| formula | symmetry | system | functional | theoretical bandgap energy [eV] |
|---|---|---|---|---|
| tetragonal Pb<sub>3</sub>ZrTi<sub>2</sub>O<sub>9</sub> | P4mm | - | HSE06 | 3.1 |
| monoclinic CdMnSe<sub>2</sub> | Cm | +1.5% uniaxial strain along [001] | PBE0 | 2.8 |
| rhombohedral Cu<sub>3</sub>TeS<sub>3</sub>Cl | R3m | +1% biaxial strain in the (0001) plane | WC | 0.7 |
| orthorhombic HgBe<sub>3</sub>S<sub>2</sub>Se<sub>2</sub> | Pmm2 | -1% biaxial strain in the (010) plane | PBEsol | 1.4 |
| AlVO4 | I41/a | - | GW (G0W0 from PBEsol) | 3.5 |
| PtSeTe | - | two-dimensional crystal, -0.5% biaxial strain in its plane | PBE+D3(BJ) | 0.0 |
| orthorhombic manganese(II) selenate | Cmcm | no spin | r2SCAN0 | 0.0 |
| GST-124 | - | two-dimensional crystal, -0.5% uniaxial strain in its plane, at right angles to a shortest lattice vector | PBEsol | 0.3 |